DFT results

formula & case & theory & remark & energy change on moving the solute from a substitutional site in bulk NiSi$_2$ to the most stable segregation site [eV] \\
\hline
B substituting for Si at the Σ5 (310)[001] symmetric tilt grain boundary in fluorite NiSi$_2$ & one impurity atom per 0.92 nm² & PBEsol & not checked against measurements & -0.94 \\